We ran HSE06 on r²SCAN geometries on an O atom (neighbours Ga at 1.87 Å (which has 3 O), Ga at 1.91 Å (4 O), In at 2.29 Å (6 O), In at 2.46 Å (6 O); 2.96 Å from the defect) at an O vacancy (charge +1; the missing O was bonded to 2 Ga and 2 Zn; nearest metals Zn at 1.8 Å, Ga at 2.1 Å, Ga at 2.4 Å, Zn at 2.6 Å and Ga at 3.1 Å) in a-InGaZnO₄ (low density, 5.53 g/cc) (remark: not checked against measurements; a learned potential made the glass; this form is never the stable one in HSE06) and found that its contact hyperfine parameter for O-17 is -26.8 MHz, its principal ¹⁷O HFCC (smallest in magnitude) is -17.7 MHz, its principal ¹⁷O hyperfine coupling constant of intermediate magnitude is -18.0 MHz and its oxygen-17 principal hyperfine parameter A of largest magnitude is -44.8 MHz.